First-principles data

TaZn5 (space group P-62m) was studied in PET-MAD-S 1.6 (machine-learned potential), where its elastic constant C11 equals 100.1 GPa, its elastic constant C12 equals 134.3 GPa, its elastic constant C13 equals 70.74 GPa, its elastic constant C33 equals 169.7 GPa and its elastic constant C44 equals 54.04 GPa.
rhombohedral Ba$_2$CaB$_2$O$_6$ (space group R$\bar{3}$m) was studied in PET-OMAD-S (machine-learned potential), where its elastic constant C11 equals 161.0 GPa, its elastic constant C12 equals 116.3 GPa, its elastic constant C13 equals 51.46 GPa, its elastic constant C33 equals 75.56 GPa and its elastic constant C44 equals 13.46 GPa.
Within DFT (PBEsol), rhombohedral Na$_2$CoO$_2$ (space group R$\bar{3}$m) is found to have an elastic constant C11 of 68.49 GPa, an elastic constant C12 of 76.84 GPa, an elastic constant C13 of 5.27 GPa, an elastic constant C33 of 48.28 GPa, an elastic constant C44 of 1.08 GPa and a largest spin moment on one atom of 2.751 μB.
Within DFT (PBEsol), Cs2LiSb (space group F-43m) (remark: doubtful: the cell is unstable against strain in DFT) is found to have an elastic constant C11 of 28.16 GPa, an elastic constant C12 of 11.00 GPa and an elastic constant C44 of -16.79 GPa.
Within PET-OMat-S (machine-learned potential), tetragonal Hf$_2$PdNi$_3$Al$_2$ (space group P$\bar{4}$m2) is found to have an elastic constant C11 of 189.1 GPa, an elastic constant C12 of 141.3 GPa, an elastic constant C13 of 140.9 GPa, an elastic constant C33 of 193.4 GPa and an elastic constant C44 of -0.13 GPa.
tetragonal NaCaP (space group P4/nmm) was studied in DFT-LDA (remark: doubtful: the cell is unstable against strain in DFT), where its elastic constant C11 equals 53.20 GPa, its elastic constant C12 equals 0.02 GPa, its elastic constant C13 equals 25.81 GPa, its elastic constant C33 equals 44.06 GPa and its elastic constant C44 equals -15.10 GPa.
Within PET-MAD-S 1.6 (machine-learned potential), hexagonal KBrF$_2$ (space group P6$_3$/mmc) is found to have an elastic constant C11 of 31.87 GPa, an elastic constant C12 of 13.18 GPa, an elastic constant C13 of 16.26 GPa, an elastic constant C33 of 30.85 GPa and an elastic constant C44 of -3.43 GPa.
Within DFT (PBEsol), tetragonal HfSi$_3$C$_4$ (space group P$\bar{4}$m2) (remark: doubtful: the cell is unstable against strain in DFT) is found to have an elastic constant C11 of 411.4 GPa, an elastic constant C12 of 41.53 GPa, an elastic constant C13 of 133.3 GPa, an elastic constant C33 of 335.3 GPa and an elastic constant C44 of -18.76 GPa.
Within DFT (PBEsol), trigonal RhPt$_2$Sn$_2$ (space group P$\bar{3}$m1) (remark: doubtful: the cell is unstable against strain in DFT) is found to have an elastic constant C11 of 164.2 GPa, an elastic constant C12 of 213.3 GPa, an elastic constant C13 of 92.36 GPa, an elastic constant C33 of 238.1 GPa and an elastic constant C44 of 26.60 GPa.
Within PET-MAD-S 1.6 (machine-learned potential), trigonal Li$_2$LaAgI$_6$ (space group P$\bar{3}$m1) is found to have an elastic constant C11 of 17.41 GPa, an elastic constant C12 of 14.54 GPa, an elastic constant C13 of 5.86 GPa, an elastic constant C33 of 17.66 GPa and an elastic constant C44 of -0.45 GPa.
Within PET-OMat-S (machine-learned potential), tetragonal Au$_4$Ga$_3$ (space group I4/mmm) is found to have an elastic constant C11 of 84.18 GPa, an elastic constant C12 of 69.22 GPa, an elastic constant C13 of 70.93 GPa, an elastic constant C33 of 178.4 GPa and an elastic constant C44 of -23.79 GPa.
Within PET-MAD-S 1.6 (machine-learned potential), Ca2 Na1 P2 Rb1 (space group P4mm) is found to have an elastic constant C11 of 56.25 GPa, an elastic constant C12 of 3.99 GPa, an elastic constant C13 of 17.85 GPa, an elastic constant C33 of 46.73 GPa and an elastic constant C44 of -96.46 GPa.